Calculated properties

* dissociative ionization of gaseous BFCl into BCl + F⁺ + 2 e⁻ by electron impact: CCSD(T)//ωB97X-D3(BJ) (remark: not checked against measurements) thermochemical threshold energy at 0 K 22.57 eV
* gas-phase ion-pair formation e⁻ + TaMeCl2 → TaCl2⁺ + CH3⁻ + e⁻: CCSD(T)//ωB97X-D3(BJ) (remark: not checked against measurements; a ground state's spin is unsure) thermochemical threshold energy at 0 K 10.73 eV